Simulation summary

LDA on r2SCAN+rVV10 geometries predicts that a Pca2_1 ZrO2 (100) slab in vacuum (6 cation layers) (polar axis c, with 4 H2O taken up on each face per 26 Å² cell) (remark: the same calculation in r2SCAN+rVV10 missed its lab check) has a specific surface energy (mean of both faces, relative to the crystal and free H2O at 0 K) of -1.8 J/m^2 and a total-energy change on adsorption per H2O added to the pristine slab (negative if stabilizing) of -1.411 eV.
PBEsol on r2SCAN+rVV10 geometries gives an isolated slab with 8 metal-atom layers built from bulk P21/c HfO2 in the (110) orientation (bare) (remark: not checked against measurements) a specific surface energy (mean of both faces) of 1.5 J/m^2, an energy with respect to the bulk monoclinic (P21/c) phase of 452.1 meV per cation and an absolute vacuum-level difference between the two surfaces of 0.00 eV.
LDA on r2SCAN+rVV10 geometries predicts that a Pca2_1 Hf0.5Zr0.5O2 (001) slab in vacuum (6 cation layers) (polar axis c, Hf and Zr in alternate planes, in-plane lattice relaxed, with areas as cut, with 1 × (OH⁻ added on the positive face and H⁺ added on the negative face) per 26 Å² cell) (remark: not checked against measurements) has a specific surface energy (mean of both faces, relative to the crystal and free H2O at 0 K) of 1.2 J/m^2, an E_form from bulk monoclinic P21/c and free molecular H2O at 0 K of 387.6 meV per cation and an energy of the parent bulk crystal relative to the bulk monoclinic (P21/c) phase of 43.9 meV per cation.